First-principles data

Calculations on AlO2Pd in R-3m, #166 with SevenNet-0 (machine-learned potential) yield a lowest optical phonon at the zone centre (negative if imaginary) of 110.2 cm⁻¹.

With PBEsol, we obtain for sulfur trioxide (SO3) in Pnma, #62 (remark: doubtful) a lattice constant a of 4.950 Å, a lattice constant c of 5.386 Å and a mean distance from the S site to its 6 nearest neighbours of 1.857 Å.

With r2SCAN+D3(BJ), we obtain for CuC2NH2Br in P-1, #2 (+2.4% biaxial strain in (010), no Poisson relaxation) a lowest optical phonon at the zone centre (negative if imaginary) of 39.84 cm⁻¹.

With TM, we obtain for CaPt3Cu2 in P6/mmm (on the lattice of BaPt3Cu2) (remark: doubtful) a density of states within about 0.2 eV of the Fermi level of 0.608 states/eV per atom.

With HSE06, we obtain for PdRuTi4 in P4/mmm, #123 (-2% isotropic strain within the (001) plane) a calculated band gap of 0.0 eV.

Calculations on CoGaMnNb in F-43m, #216 with r2SCAN yield a highest zone-centre vibration of the computed cell of 289.5 cm⁻¹.

Calculations on In4PSb3 in R3m (on the lattice of Ga4PSb3) with r2SCAN yield a lowest optical phonon at the zone centre (negative if imaginary) of -25.34 cm⁻¹.

With SevenNet-0 (machine-learned potential), we obtain for dihafnium nitride (Hf2N) in Pnnm, #58 (remark: without LO-TO splitting) a top optical phonon of 449 cm⁻¹.

Calculations on GeNbTa in Fmmm, #69 (same cell size and shape as TaNbSi) with HISS+SOC yield a calculated band gap of 0.0 eV.

Calculations on nickel germanate (Ni2GeO4) in Fd-3m, #227 with r2SCAN+rVV10 yield a volume of 10 Å³ per atom.

With PBEsol, we obtain for BaSn2F6 in Immm (remark: doubtful) a hole mass (harmonic mean over directions) of 2.038 m_e.

With LDA, we obtain for CuGe2O6Sn in R3, #146 an energy of formation of -1.6 eV per atom.